DFT results

## Co(CH3CH(CH3)NC(CH2)NCH(CH3)CH3)(ads) on CoSi2(111) with outermost Si layer
rev-vdW-DF2 results
shortest Co-Si distance (adsorbate Co, surface Si): 2.27 Å
shortest cobalt-cobalt bond from adsorbate to surface: 2.52 Å
shortest C-Si distance (adsorbate C, surface Si): 1.94 Å
shortest C-Co distance (adsorbate C, surface Co): 2.05 Å
shortest N-Si distance (adsorbate N, surface Si): 1.81 Å
intra-adsorbate Co–C bond length: 2.30 Å

## Co(CH2CHCH2)(CO)2 on Co/Si-terminated CoSi(100) with 3.8 preadsorbed CO per nm², supercell area of 1.56 nm²
rev-vdW-DF2 results
remark: an adsorbed state may be short-lived
shortest Co-Si distance (adsorbate Co, surface Si): 2.24 Å
shortest cobalt-cobalt bond from adsorbate to surface: 2.56 Å
shortest C-Co distance (adsorbate C, surface Co): 1.87 Å
shortest C-Si distance (adsorbate C, surface Si): 2.18 Å
r_max(Co–C), adsorbate-internal bonds: 2.07 Å
largest C-C bond length inside the adsorbate: 1.48 Å